Simulation summary

r2SCAN gives an In atom (bonded to 6 O; 3.39 Å from the defect) at interstitial H (charge -1; as a hydroxyl; nearest metals Zn at 2.3 Å, Zn at 2.5 Å, Zn at 2.6 Å, In at 2.7 Å and Ga at 3.3 Å) in amorphous InGaZnO4 (remark: not checked against measurements; a learned potential made the glass; it may ionize in a larger cell; metals trap two of the electrons, and in HSE06 such forms are almost never as stable as charge +1; without the cell's charged background, about 0.2 eV higher per unit of positive charge; with the core hole its sign may differ) an initial-state In 1s binding energy relative to the average for indium in the defect-free film of -0.17 eV and an initial-state contribution to the In 1s binding energy shift, referenced to the same atom with no defect present of 0.02 eV.